Calculated properties

Ba4CuO5 [I4/m] was studied in DFT (r2SCAN), where its E_form equals -2.2 eV/atom.
Sc3AlO6 [R3] was studied in WC (remark: doubtful: it includes the strain energy of another functional's geometry), where its E_form equals -3.6 eV/atom.
Sr3NbFe2S9 [P-3m1] was studied in DFT-LDA (remark: doubtful: it includes the strain energy of another functional's geometry), where its E_form equals -1.1 eV/atom.
Y2PdAg [Fm-3m] was studied in hybrid DFT (HSE06), where its E_form equals -0.7 eV/atom.
Within PET-OMat-S (machine-learned potential), MoRhNi2 [P4/mmm] is found to have an E_form of 0.0 eV/atom.
Within PET-OMat-S (machine-learned potential), Li2SnGeS4 [Cm] is found to have an E_form of -0.8 eV/atom.
Sc4PdPt2Ga [R-3m] was studied in DFT (PBEsol), where its E_form equals -1.0 eV/atom.
Within optB88-vdW, Mo2VS6 [C2/m] (remark: doubtful: it includes the strain energy of another functional's geometry) is found to have an E_form of -1.1 eV/atom.